Crystal & Case & Functional & Remark & Kinetic energy of the departing fragment along the normal (at 173.86 fs) [eV] & Kinetic energy of the departing fragment along the normal (at 222.71 fs) [eV] \\
\hline
amorphous HfO2 with 6.7 OH per nm², then modified (OH replaced by F: 6.7 per nm²) & recoil ejection of HfF from the surface, kick along the outward normal to the group HfF as a whole, which has 2 Hf-O and 3 Hf-F bonds to the surface and whose Hf lies 1.90 Å below the highest atom, 1.19 nm² cell at 0 K, one trajectory after a recoil of 16.91 eV, the departing fragment being the kicked atoms with any ligands that hung on them, less any that have broken away & r2SCAN molecular dynamics & a learned potential made the glass & 1.53 & 0.88 \\